Computed values

Within PET-OMat-S (machine-learned potential), Zr2Co in I4/mmm is found to have a G_VRH of 36.45 GPa, an aggregate Young's modulus Y (VRH) of 98.51 GPa, a single-crystal elastic constant C11 of 189.2 GPa, a single-crystal elastic constant C12 of 74.25 GPa, a single-crystal elastic constant C13 of 82.39 GPa and a single-crystal elastic constant C33 of 143.0 GPa.
trigonal Bi2Hf3NbP2 in P3m1 was studied in PET-OMAD-S (machine-learned potential), where its G_VRH equals 59.24 GPa, its aggregate Young's modulus Y (VRH) equals 152.8 GPa, its single-crystal elastic constant C11 equals 173.4 GPa, its single-crystal elastic constant C12 equals 83.58 GPa, its single-crystal elastic constant C13 equals 100.9 GPa and its single-crystal elastic constant C33 equals 174.4 GPa.
Within EAM (force field), orthorhombic Mo3Ta2Ti in Cmm2 is found to have a G_VRH of 80.76 GPa, an aggregate Young's modulus Y (VRH) of 213.5 GPa, a Poisson's ratio (Hill) of 0.322, a polycrystalline P-wave velocity of 5.154 km s⁻¹, an aggregate shear-wave velocity VS of 2.641 km s⁻¹ and a ΘD (elastic) of 344.7 K.
orthorhombic Cu2NiRh in Pmm2 was studied in PET-OMat-S (machine-learned potential), where its G_VRH equals 66.22 GPa, its aggregate Young's modulus Y (VRH) equals 176.2 GPa, its Poisson's ratio (Hill) equals 0.331, its polycrystalline P-wave velocity equals 5.171 km s⁻¹, its aggregate shear-wave velocity VS equals 2.601 km s⁻¹ and its ΘD (elastic) equals 376.8 K.
Within PET-OMAD-S (machine-learned potential), cubic AgCuMgZr in F-43m is found to have a G_VRH of 36.24 GPa, an aggregate Young's modulus Y (VRH) of 96.90 GPa, a single-crystal elastic constant C11 of 127.8 GPa, a single-crystal elastic constant C12 of 84.66 GPa, a single-crystal elastic constant C44 of 51.31 GPa and a Poisson's ratio (Hill) of 0.337.
rhombohedral GaGdIr3Y in R3m was studied in PET-OMat-S (machine-learned potential), where its G_VRH equals 57.74 GPa, its aggregate Young's modulus Y (VRH) equals 154.5 GPa, its single-crystal elastic constant C11 equals 263.5 GPa, its single-crystal elastic constant C12 equals 95.60 GPa, its single-crystal elastic constant C13 equals 112.6 GPa and its single-crystal elastic constant C33 equals 260.9 GPa.
Within MACE-MPA-0 (machine-learned potential), tetragonal AgGaGeO4 in I-4 is found to have a G_VRH of 21.23 GPa, an aggregate Young's modulus Y (VRH) of 56.52 GPa, a single-crystal elastic constant C11 of 89.28 GPa, a single-crystal elastic constant C12 of 38.30 GPa, a single-crystal elastic constant C13 of 45.90 GPa and a single-crystal elastic constant C33 of 66.61 GPa.
rhombohedral ordered Sc0.5In0.5N in R-3m was studied in PET-OMAD-S (machine-learned potential), where its G_VRH equals 102.8 GPa, its aggregate Young's modulus Y (VRH) equals 258.7 GPa, its single-crystal elastic constant C11 equals 353.4 GPa, its single-crystal elastic constant C12 equals 110.0 GPa, its single-crystal elastic constant C13 equals 87.66 GPa and its single-crystal elastic constant C33 equals 328.9 GPa.